DFT results

When Mn(i) migration in RhSi (rhodium silicide) (#62) (axes b < a < c) is calculated with r2SCAN meta-GGA, the net Bader charge of the Mn atom in the transition state is 0.77 e, the transition-state manganese magnetic moment is 3.78 μ_B, the V_rel (saddle point) is 18.2 Å^3, the shortest Mn–Si separation in the transition-state geometry is 2.36 Å and the shortest Mn–Rh separation in the transition-state geometry is 2.41 Å.
We ran r2SCAN meta-GGA on an Mn atom inserted into amorphous Al2O3 (charge 0, mean over cells) (remark: a learned potential made the glass; charge or spin leaves the guest in some cells; an electronic state is unsure) and found that its atoms-in-molecules charge of Mn at the migration TS is 1.13 e, its M_tot (migration transition state) is 5 μ_B, its first-neighbor distance of Mn at the saddle point for migration is 1.97 Å and its transition-state strain energy of the glass matrix for migration is 6.12 eV.